Relaxed structures from a DFT study of these cases:
- C on O's site with added H near the interface of amorphous HfO2 on amorphous InGa3Zn2O8
- C on O's site near the interface of amorphous HfO2 on amorphous InGa3Zn2O8

They can include metastable forms and reference structures, such as a clean host or a free molecule. Learned potentials proposed many of the starting structures, and made any amorphous part.

A periodic cell (CGa30Hf40In10O159Zn20, charge +3, net moment 1 μB), relaxed in r2SCAN:
260
Lattice="11 0 0 0 11 0 0 0 25.96" pbc="T T T"
O 6.311 8.409 0.004
Ga 0.881 4.859 0.207
O 0.631 1.324 0.366
Ga 1.836 9.362 0.548
O 4.297 10.985 0.649
O 4.53 5.746 0.711
O 0.594 8.025 0.801
O 10.287 5.836 0.95
O 3.473 8.463 0.91
Zn 4.778 1.886 0.984
In 9.745 2.436 1.09
O 7.714 9.965 1.333
Zn 7.293 0.853 1.734
O 1.848 5.506 1.697
O 7.194 5.874 1.703
Zn 7.102 7.973 1.788
In 9.807 9.826 1.838
O 1.045 10.358 1.934
Ga 1.413 1.288 2.122
O 6.23 2.614 2.137
Zn 5.737 4.574 2.079
Ga 4.519 9.766 2.09
O 3.167 2.018 2.167
Ga 0.523 6.78 2.281
O 9.077 7.797 2.314
O 0.603 3.027 2.371
O 9.353 0.863 2.474
Ga 8.913 5.6 2.509
In 3.482 6.764 2.457
O 8.909 3.717 2.552
Zn 2.648 3.831 2.69
O 5.247 8.061 2.863
O 5.786 0.044 2.985
O 1.723 7.854 3.179
O 4.263 4.888 3.365
O 3.361 10.162 3.473
Zn 7.565 2.857 3.616
O 10.597 5.794 3.564
Zn 4.074 1.006 3.683
Ga 1.528 9.664 3.735
Ga 0.182 4.065 3.872
O 10.336 9.638 4.014
O 1.196 0.746 4.065
O 8.162 6.061 4.25
In 10.105 0.795 4.503
In 9.087 7.935 4.47
Ga 6.757 10.604 4.46
O 1.915 4.246 4.566
Ga 5.479 7.827 4.712
O 7.12 8.843 4.694
O 8.033 0.93 4.933
O 3.503 6.876 4.871
O 10.266 2.948 5.019
O 6.652 3.53 5.12
Ga 3.485 5.023 5.146
O 3.73 1.959 5.257
Ga 7.25 5.18 5.526
O 1.673 9.336 5.616
O 5.906 6.391 5.752
O 5.905 0.152 6.006
In 1.955 1.223 6.003
Ga 2.783 8.007 6.106
Zn 5.109 2.874 6.152
O 9.767 7.883 6.445
O 4.594 8.645 6.378
O 10.853 0.326 6.567
Zn 0.016 9.329 6.62
Ga 7.47 1.039 6.747
Ga 10.514 3.348 6.78
O 4.074 4.494 6.843
Ga 4.772 10.327 7.148
O 8.06 5.145 7.206
O 1.135 2.644 7.317
O 10.633 5.098 7.271
O 3.099 0.045 7.427
Zn 5.644 7.206 7.434
O 6.323 2.241 7.572
O 9.154 2.268 7.555
Ga 9.246 6.534 7.56
O 2.109 7.366 7.706
O 8.338 10.72 7.791
Ga 9.961 0.589 8.224
Zn 1.051 5.805 8.208
O 7.415 7.562 8.258
In 7.769 3.542 8.562
O 0.409 9.795 8.644
Ga 4.282 4.655 8.721
O 5.797 10.278 8.691
Ga 7.494 9.348 8.816
Ga 2.195 10.355 8.875
Zn 1.782 2.639 9.043
O 4.599 6.665 9.01
Zn 5.461 1.546 9.21
O 10.283 6.849 9.179
O 3.812 2.907 9.28
O 6.106 4.606 9.341
Ga 2.87 7.398 9.445
O 2.458 5.44 9.623
O 3.434 9.182 9.584
O 1.923 0.781 9.958
Ga 10.745 8.643 9.965
O 9.939 1 10.071
O 7.2 2.036 10.051
In 6.488 6.549 10.107
O 8.963 9.267 10.061
O 8.96 4.093 10.396
Ga 9.673 5.795 10.621
O 1.357 7.794 10.63
O 6.444 8.692 10.579
Ga 4.914 9.836 10.593
O 4.875 0.663 10.832
O 1.226 3.147 10.828
Ga 8.322 0.945 11.003
Zn 0.521 0.385 11.197
In 3.31 1.974 11.223
O 8.29 6.8 11.192
Zn 7.204 3.525 11.381
Ga 1.969 4.835 11.359
Ga 8.054 8.709 11.634
O 0.053 5.263 11.707
O 0.001 9.563 11.839
In 10.327 3.117 12.033
C 6.342 5.155 12.144
O 3.5 3.864 12.172
O 7.957 10.632 12.235
O 4.477 9.211 12.322
O 8.107 2.164 12.516
Ga 1.07 8.052 12.485
O 2.595 0.792 12.76
O 2.132 6.215 12.85
O 10.816 1.228 12.863
O 6.124 5.453 13.265
Zn 9.941 10.353 13.329
O 10.572 7.39 13.406
O 7.69 8.239 13.367
Zn 5.87 8.622 13.427
Zn 3.348 10.152 13.479
O 1.13 3.488 13.628
O 9.604 4.212 13.773
Ga 2.897 3.882 13.934
Hf 0.16 5.504 13.851
O 2.077 8.615 14.005
Hf 7.341 0.96 14.074
Hf 1.402 1.322 14.279
Zn 8.935 7.469 14.616
O 5.681 2.125 14.745
O 4.067 5.098 14.687
Hf 3.151 6.96 14.692
O 8.682 10.721 14.828
O 4.923 7.875 14.939
O 0.243 10.646 14.95
O 5.932 10.561 15.043
Hf 5.672 4.073 15.243
O 2.936 2.58 15.317
O 1.591 5.673 15.325
O 2.853 10.903 15.301
O 8.394 2.211 15.356
O 10.009 5.977 15.591
O 7.267 5.132 15.651
Hf 9.063 4.143 15.823
O 0.424 1.934 15.958
Hf 4.59 0.749 16.197
Hf 9.766 0.834 16.173
O 7.936 7.931 16.2
Hf 1.398 9.442 16.168
Hf 6.115 8.856 16.426
O 2.598 7.724 16.54
O 10.881 8.116 16.736
O 10.896 4.096 16.979
O 5.33 4.042 17.124
Hf 0.614 6.203 17.068
Hf 1.767 2.989 17.164
O 4.618 9.905 17.366
O 5.959 1.229 17.597
O 5.44 7.314 17.612
O 10.01 10.401 17.556
O 8.395 4.323 17.73
O 3.448 1.848 17.79
Hf 9.041 8.544 17.828
O 2.002 10.168 17.843
O 9.45 1.862 17.927
Hf 6.835 5.686 17.893
O 2.107 4.841 17.976
O 7.308 9.711 17.968
Hf 3.587 8.124 18.415
O 1.006 1.857 18.643
O 8.178 6.894 18.747
Hf 5.248 2.859 18.841
Hf 10.036 3.675 18.92
O 10.701 5.782 18.869
O 1.62 7.561 18.967
Hf 6.516 0.098 19.339
Hf 2.671 0.525 19.321
Hf 10.132 0.491 19.294
O 6.054 4.795 19.46
O 3.793 6.477 19.629
O 10.098 8.444 19.575
O 6.936 2.152 19.797
O 4.648 0.978 19.932
Hf 1.769 5.665 19.919
O 3.393 9.484 19.972
O 8.822 4.545 20.247
O 0.818 10.791 20.184
O 8.425 10.86 20.152
O 0.703 3.965 20.322
O 4.162 3.466 20.434
O 9.869 2.13 20.499
Hf 9.454 6.5 20.488
Hf 0.89 8.787 20.554
O 6.189 9.835 20.951
O 2.376 1.638 21.108
Hf 4.724 5.363 21.196
Hf 7.614 3.302 21.346
O 0.402 6.795 21.266
O 8.075 7.713 21.34
Hf 0.58 2.357 21.554
O 2.655 5.614 21.732
Hf 4.392 9.079 21.852
O 10.31 9.493 21.944
Hf 8.143 9.65 21.855
Hf 4.194 2.058 22.05
O 6.624 4.93 22
O 5.307 7.22 21.98
O 2.317 8.451 22.066
O 6.221 2.162 22.495
O 9.13 5.704 22.454
O 4.218 10.994 22.497
O 4.24 4.014 22.906
O 8.694 2.849 22.975
Hf 7.253 6.696 22.964
O 0.482 3.521 23.142
Hf 1.655 6.783 23.093
O 0.455 0.966 23.219
O 7.24 8.724 23.509
O 8.718 10.777 23.51
Hf 10.715 10.18 23.778
Hf 9.647 4.424 23.927
O 3.179 1.739 24.009
O 0.354 8.219 23.954
O 4.296 8.94 23.988
Hf 7.106 2.208 24.426
O 3.125 6.388 24.393
O 0.336 5.808 24.515
O 5.816 5.994 24.456
Hf 3.937 10.875 24.55
O 6.078 0.315 24.664
Hf 1.274 2.206 24.675
O 8.525 6.529 24.718
Hf 4.152 4.505 24.816
O 1.926 10.296 24.937
O 8.04 3.919 25.118
Hf 7.523 9.992 25.176
O 5.424 3.009 25.398
Hf 10.22 7.375 25.407
Hf 4.659 7.485 25.358
O 10.689 3.505 25.535
O 2.344 3.839 25.482
O 9.641 9.425 25.522
Zn 7.205 5.496 25.811
O 8.205 1.257 25.883

A periodic cell (CGa30Hf40In10O159Zn20, charge +3, net moment 1 μB), relaxed in r2SCAN:
260
Lattice="11 0 0 0 11 0 0 0 25.96" pbc="T T T"
Ga 0.904 4.834 0.207
O 0.628 1.27 0.388
Ga 1.855 9.291 0.56
O 4.553 5.696 0.701
O 0.678 7.896 0.73
O 4.332 10.949 0.674
O 10.272 5.787 0.933
O 3.515 8.42 0.924
Zn 4.787 1.865 0.986
In 9.758 2.393 1.114
O 7.67 9.919 1.337
Zn 7.281 0.819 1.723
O 1.852 5.463 1.711
O 7.229 5.837 1.662
Zn 7.12 7.926 1.817
In 9.771 9.811 1.859
O 1.018 10.284 1.919
Ga 1.414 1.24 2.13
O 6.236 2.58 2.137
Zn 5.758 4.543 2.064
Ga 4.533 9.732 2.117
O 3.169 1.978 2.166
Ga 0.515 6.741 2.271
O 9.117 7.769 2.308
O 0.61 2.984 2.391
O 9.33 0.826 2.502
Ga 8.919 5.539 2.513
In 3.481 6.73 2.476
O 8.902 3.668 2.558
Zn 2.661 3.793 2.701
O 5.264 8.027 2.87
O 5.785 0.015 3.008
O 1.704 7.82 3.173
O 4.282 4.863 3.362
O 3.343 10.124 3.467
Zn 7.568 2.803 3.627
O 10.595 5.748 3.557
Zn 4.077 0.969 3.683
Ga 1.498 9.628 3.723
Ga 0.204 4.028 3.892
O 1.181 0.7 4.042
O 10.329 9.608 4.022
O 8.149 6.035 4.236
In 10.099 0.767 4.522
In 9.11 7.891 4.476
Ga 6.772 10.586 4.476
O 1.937 4.241 4.569
Ga 5.504 7.82 4.72
O 7.147 8.824 4.686
O 3.496 6.855 4.861
O 8.036 0.914 4.956
O 10.267 2.92 5.026
O 6.63 3.511 5.096
Ga 3.517 5.002 5.156
O 3.715 1.894 5.265
Ga 7.231 5.152 5.515
O 1.663 9.343 5.604
O 5.899 6.377 5.746
O 5.905 0.142 6.006
In 1.945 1.12 5.987
Zn 5.105 2.817 6.14
Ga 2.796 8.021 6.073
O 4.609 8.62 6.368
O 9.768 7.848 6.455
O 10.835 0.282 6.575
Zn 0.02 9.29 6.657
Ga 7.48 1.007 6.774
Ga 10.517 3.315 6.794
O 4.127 4.457 6.842
Ga 4.773 10.299 7.141
O 7.935 5.176 7.245
O 1.154 2.6 7.252
O 10.509 5.073 7.275
O 3.08 10.978 7.443
Zn 5.666 7.149 7.456
O 6.343 2.245 7.558
O 9.156 2.245 7.573
Ga 9.114 6.586 7.619
O 2.07 7.438 7.672
O 8.339 10.687 7.832
Zn 0.966 5.884 8.026
Ga 9.954 0.564 8.244
O 7.403 7.579 8.297
In 7.756 3.548 8.561
Ga 4.268 4.58 8.741
O 0.407 9.817 8.693
O 5.802 10.325 8.662
Zn 1.886 2.42 8.935
Ga 7.463 9.351 8.9
Ga 2.228 10.264 8.918
O 4.57 6.567 8.977
Zn 5.531 1.391 9.163
O 3.84 2.786 9.204
O 10.217 6.901 9.188
O 2.341 5.386 9.396
Ga 2.844 7.337 9.409
O 6.088 4.537 9.572
O 3.499 9.104 9.581
O 2.08 0.696 10.036
O 7.227 1.983 10.015
Ga 10.74 8.67 10.03
O 9.908 0.963 10.095
O 8.955 9.279 10.183
In 6.354 6.547 10.267
O 8.889 4.155 10.382
O 0.929 2.981 10.557
Ga 9.593 5.868 10.633
O 1.371 7.809 10.615
O 6.418 8.744 10.586
Ga 4.854 9.796 10.744
O 4.982 0.623 10.872
Ga 8.277 0.868 11.022
Ga 1.694 4.581 10.966
Zn 0.545 0.505 11.151
In 3.462 1.939 11.227
Zn 7.096 3.497 11.283
O 8.192 6.804 11.27
O 3.384 4.052 11.588
O 0.098 5.323 11.577
Ga 7.977 8.751 11.741
In 10.166 3.073 11.881
O 0.169 9.674 11.884
O 5.3 6.418 12.091
O 7.8 10.634 12.288
O 4.377 9.221 12.432
O 8.202 2.122 12.481
Ga 1.203 8.128 12.499
Ga 3.935 5.383 12.665
O 0.001 1.383 12.846
O 2.866 0.983 12.948
C 6.27 4.324 12.858
O 2.326 6.445 12.926
O 10.647 7.387 13.253
Zn 5.662 7.997 13.254
O 1.322 3.725 13.364
O 7.566 8.262 13.46
Zn 10.422 10.516 13.476
O 9.652 4.226 13.595
Hf 0.279 5.488 13.716
Zn 3.408 10.226 13.68
O 6.8 4.603 13.915
Hf 7.506 0.848 14.1
Hf 1.615 1.955 14.149
O 1.991 8.705 14.175
O 4.125 5.305 14.526
Zn 8.96 7.561 14.49
O 5.874 2.07 14.844
O 9.041 10.786 14.825
Hf 3.076 7.106 14.921
O 0.65 0.078 15.032
O 4.924 7.954 15.066
O 6.191 10.585 15.194
O 8.607 2.223 15.309
O 9.816 5.98 15.287
O 3.341 2.521 15.379
Hf 5.107 3.844 15.446
Hf 8.689 4.224 15.399
O 1.472 5.8 15.395
O 3.205 10.634 15.568
O 0.694 2.45 15.978
Hf 10.115 1.08 16.148
Hf 4.745 0.745 16.229
O 7.882 7.75 16.296
Hf 1.409 9.609 16.306
O 6.911 4.699 16.391
Hf 6.207 8.929 16.406
O 2.665 7.905 16.701
O 10.877 8.006 16.671
Hf 0.154 5.989 16.906
O 9.892 4.28 17.029
Hf 2.294 2.989 17.195
O 4.382 3.925 17.267
O 10.458 10.438 17.34
O 6.119 1.391 17.637
Hf 9.192 8.627 17.744
O 4.96 9.996 17.673
O 5.449 7.451 17.753
O 3.6 1.587 17.878
O 1.643 4.74 17.929
Hf 6.799 6.037 17.942
O 7.61 9.88 17.863
O 9.605 1.751 17.993
O 2.193 10.116 18.017
Hf 3.574 8.29 18.506
O 1.221 2.015 18.648
O 8.383 6.943 18.752
Hf 5.319 2.877 18.879
Hf 10.434 3.474 18.918
O 10.772 5.895 18.922
O 1.657 7.751 19.212
Hf 6.554 0.111 19.3
Hf 10.129 0.251 19.326
O 6.025 4.868 19.265
Hf 2.774 0.528 19.446
O 3.718 6.411 19.527
O 10.126 8.998 19.488
O 8.85 4.357 19.828
O 7.009 2.207 19.867
Hf 1.719 5.784 19.876
O 4.766 1.021 20.04
O 3.473 9.572 20.14
O 0.879 10.904 20.298
O 8.382 10.925 20.261
O 4.189 3.465 20.432
O 10.018 2.014 20.483
O 0.717 4.004 20.461
Hf 9.47 6.248 20.477
Hf 0.898 8.881 20.703
O 6.236 9.741 20.907
Hf 4.652 5.354 21.132
O 2.482 1.652 21.208
O 0.31 6.85 21.301
Hf 7.794 3.312 21.369
O 8.256 7.599 21.386
Hf 0.654 2.264 21.608
O 2.623 5.658 21.702
O 6.593 4.899 21.821
O 5.322 7.178 21.936
Hf 4.482 9.097 21.913
Hf 8.163 9.581 21.854
O 10.316 9.522 22.002
Hf 4.307 2.065 22.087
O 9.036 5.237 22.232
O 2.342 8.469 22.157
O 6.32 2.207 22.522
O 4.336 0.001 22.563
O 4.242 4.026 22.892
Hf 7.202 6.601 22.882
O 8.782 2.701 23.043
Hf 1.677 6.777 23.114
O 0.532 3.443 23.195
O 0.494 0.905 23.267
O 7.189 8.646 23.457
O 8.695 10.691 23.547
Hf 10.703 10.157 23.849
Hf 9.682 4.333 23.954
O 0.334 8.195 23.968
O 4.339 8.916 24.04
O 3.228 1.721 24.063
Hf 7.166 2.142 24.443
O 5.847 5.933 24.422
O 3.153 6.359 24.394
O 0.35 5.764 24.497
O 8.621 6.382 24.507
Hf 3.954 10.851 24.594
O 6.109 0.272 24.704
Hf 1.314 2.166 24.712
Hf 4.177 4.451 24.82
O 1.952 10.257 24.97
O 8.068 3.862 25.137
Hf 7.507 9.905 25.173
O 5.453 2.97 25.395
Hf 10.215 7.319 25.404
Hf 4.684 7.429 25.375
O 2.37 3.812 25.507
O 10.721 3.461 25.567
O 9.623 9.348 25.568
Zn 7.258 5.482 25.764
O 8.259 1.202 25.912
O 6.398 8.265 25.941

A periodic cell (CGa30Hf40In10O159Zn20, charge +3, net moment 1 μB), relaxed in r2SCAN:
260
Lattice="11 0 0 0 11 0 0 0 25.96" pbc="T T T"
O 6.294 8.412 0.022
Ga 0.853 4.832 0.231
O 0.609 1.315 0.345
Ga 1.823 9.335 0.558
O 4.295 10.977 0.647
O 4.511 5.726 0.724
O 0.58 8.003 0.807
O 3.461 8.451 0.925
Zn 4.782 1.881 0.987
O 10.277 5.812 0.96
In 9.718 2.432 1.075
O 7.704 9.966 1.342
Zn 7.282 0.855 1.731
O 1.842 5.495 1.705
O 7.182 5.855 1.71
Zn 7.095 7.96 1.796
In 9.796 9.816 1.842
O 1.035 10.354 1.922
Ga 1.4 1.286 2.105
O 6.233 2.601 2.134
Zn 5.748 4.556 2.135
Ga 4.514 9.757 2.093
O 3.158 2.011 2.152
O 0.595 3.031 2.346
Ga 0.519 6.769 2.29
O 9.062 7.779 2.31
O 9.345 0.862 2.459
O 8.895 3.707 2.541
Ga 8.905 5.589 2.521
In 3.469 6.752 2.491
Zn 2.653 3.819 2.702
O 5.24 8.057 2.861
O 5.772 0.041 2.977
O 1.711 7.856 3.175
O 4.258 4.873 3.378
O 3.35 10.156 3.468
Zn 7.586 2.823 3.63
O 10.594 5.784 3.569
Zn 4.056 0.999 3.681
Ga 1.516 9.665 3.729
Ga 0.188 4.057 3.866
O 1.189 0.749 4.044
O 10.325 9.633 3.993
O 8.167 6.054 4.259
Ga 6.758 10.621 4.45
In 10.103 0.791 4.49
In 9.086 7.931 4.475
O 1.914 4.235 4.572
Ga 5.483 7.855 4.709
O 7.127 8.86 4.676
O 8.032 0.952 4.914
O 3.476 6.858 4.861
O 10.258 2.949 5.005
O 6.618 3.539 5.078
O 3.705 1.958 5.248
Ga 3.486 5.012 5.171
Ga 7.22 5.175 5.512
O 1.66 9.328 5.6
O 5.894 6.405 5.72
O 5.899 0.189 5.978
In 1.937 1.213 6.001
Zn 5.091 2.867 6.142
Ga 2.773 7.998 6.093
O 4.593 8.642 6.346
O 9.754 7.876 6.447
O 10.852 0.304 6.528
Zn 0.028 9.297 6.64
Ga 7.482 1.056 6.745
Ga 10.488 3.363 6.77
O 4.114 4.497 6.854
Ga 4.762 10.33 7.102
O 7.945 5.18 7.235
O 1.089 2.622 7.314
O 10.539 5.102 7.299
O 3.079 0.019 7.402
Zn 5.665 7.186 7.422
O 6.332 2.283 7.542
O 9.131 2.268 7.525
Ga 9.148 6.58 7.598
O 2.085 7.37 7.684
O 8.347 10.722 7.783
Ga 9.98 0.592 8.173
Zn 0.968 5.842 8.214
O 7.419 7.589 8.256
In 7.749 3.567 8.56
O 0.426 9.791 8.633
O 5.8 10.332 8.619
Ga 4.251 4.621 8.773
Ga 7.478 9.373 8.838
O 4.601 6.58 8.943
Ga 2.223 10.315 8.875
Zn 1.759 2.635 9.031
Zn 5.526 1.442 9.134
O 3.796 2.844 9.158
O 10.228 6.875 9.195
Ga 2.872 7.356 9.418
O 3.485 9.137 9.538
O 2.385 5.432 9.584
O 6.105 4.528 9.657
O 1.997 0.741 9.982
O 10.026 0.981 10.009
O 7.282 1.933 9.958
Ga 10.75 8.658 9.974
O 8.974 9.311 10.112
In 6.399 6.585 10.196
O 8.906 4.13 10.378
O 6.456 8.774 10.511
Ga 9.604 5.831 10.645
O 1.363 7.8 10.586
Ga 4.896 9.846 10.63
O 4.922 0.675 10.785
O 1.195 3.123 10.81
Ga 8.412 0.858 10.913
In 3.375 1.993 11.133
Zn 0.551 0.414 11.168
O 8.218 6.818 11.23
Zn 7.263 3.415 11.285
Ga 1.873 4.837 11.371
O 3.563 4.027 11.733
O 0.002 5.285 11.702
Ga 8.005 8.741 11.668
O 0.11 9.576 11.832
O 5.342 6.543 12.014
In 10.338 3.095 12.054
O 7.806 10.653 12.17
O 4.461 9.28 12.334
O 8.425 2.082 12.39
Ga 1.164 8.014 12.473
Ga 4.648 5.071 12.685
O 2.15 6.308 12.807
O 3.017 1.072 12.936
O 0.11 1.245 12.903
C 6.049 3.483 12.891
Zn 5.715 8.078 13.203
O 10.611 7.408 13.412
O 7.616 8.305 13.404
Zn 10.373 10.319 13.443
O 1.251 3.704 13.466
Zn 3.453 10.243 13.54
O 5.992 2.671 13.787
O 9.598 4.212 13.778
Hf 0.191 5.496 13.861
Hf 7.528 0.741 13.957
Hf 1.706 1.932 14.13
O 2.099 8.63 14.064
O 4.272 5.28 14.471
Zn 8.956 7.538 14.544
Hf 3.155 6.997 14.746
O 8.864 10.606 14.74
O 4.924 8.071 14.998
O 0.319 10.569 15.092
O 5.996 10.925 15.14
O 8.498 2.098 15.249
O 2.975 10.835 15.331
O 1.579 5.796 15.354
O 3.232 2.697 15.557
O 9.892 5.931 15.582
Hf 8.821 4.116 15.723
O 6.905 4.832 15.71
Hf 5.078 3.877 15.754
O 0.638 1.927 15.862
Hf 9.942 0.825 16.099
O 7.934 7.949 16.176
Hf 1.477 9.418 16.187
Hf 4.428 0.692 16.373
Hf 6.205 8.947 16.393
O 2.753 7.761 16.616
O 5.718 2.223 16.793
O 10.928 8.054 16.771
O 10.824 4.019 16.938
Hf 0.469 6.082 17.03
Hf 1.765 2.963 17.234
O 4.846 4.594 17.491
O 10.111 10.383 17.531
O 8.357 4.383 17.708
O 5.502 7.521 17.683
O 5.012 10.282 17.674
Hf 9.106 8.529 17.811
O 2.227 10.16 17.844
O 9.472 1.83 17.859
Hf 6.775 5.698 17.929
O 7.463 9.793 17.944
O 3.418 1.838 17.965
O 2.002 4.846 17.985
Hf 3.595 8.063 18.516
O 0.968 1.791 18.657
O 8.15 6.912 18.739
Hf 5.192 2.922 18.864
Hf 9.989 3.656 18.876
O 10.664 5.773 18.894
O 1.641 7.587 19.09
Hf 10.1 0.469 19.259
Hf 2.671 0.471 19.394
Hf 6.469 10.941 19.423
O 6.906 2.058 19.602
O 6.206 4.678 19.563
O 3.815 6.398 19.632
O 10.068 8.438 19.605
O 4.684 0.982 19.92
Hf 1.726 5.653 19.931
O 3.475 9.473 20.027
O 0.791 10.743 20.173
O 8.412 10.836 20.206
O 0.68 3.935 20.297
O 8.823 4.523 20.26
O 9.827 2.115 20.454
O 4.138 3.483 20.463
Hf 9.413 6.487 20.495
Hf 0.835 8.759 20.625
O 6.194 9.798 21.01
O 2.355 1.633 21.131
Hf 7.528 3.289 21.237
Hf 4.696 5.346 21.279
O 0.361 6.761 21.301
O 8.041 7.705 21.353
Hf 0.531 2.338 21.528
O 2.629 5.606 21.746
Hf 4.359 9.05 21.918
Hf 8.182 9.635 21.902
O 5.285 7.205 22.012
O 10.304 9.463 22.006
Hf 4.158 2.052 22.084
O 6.607 4.904 22.054
O 2.303 8.432 22.101
O 6.189 2.127 22.416
O 9.112 5.727 22.464
O 4.189 10.984 22.505
O 8.628 2.876 22.892
O 4.217 4.006 22.939
Hf 7.248 6.683 22.991
O 0.44 3.506 23.114
Hf 1.628 6.753 23.127
O 0.439 0.953 23.214
O 7.256 8.712 23.543
O 8.726 10.783 23.544
Hf 10.731 10.171 23.839
Hf 9.617 4.401 23.892
O 3.158 1.729 24.021
O 0.349 8.201 23.986
O 4.276 8.933 24.029
Hf 7.096 2.189 24.375
O 3.117 6.377 24.405
O 0.312 5.784 24.522
O 5.805 5.98 24.481
O 6.06 0.305 24.632
Hf 3.92 10.871 24.569
Hf 1.245 2.208 24.661
O 8.506 6.495 24.74
Hf 4.14 4.497 24.863
O 1.898 10.276 24.943
O 8.028 3.88 25.097
Hf 7.512 10 25.195
O 5.419 2.983 25.374
Hf 10.198 7.346 25.424
Hf 4.652 7.468 25.392
O 10.661 3.493 25.514
O 2.319 3.83 25.485
O 9.633 9.409 25.544
Zn 7.195 5.443 25.826
O 8.172 1.245 25.86
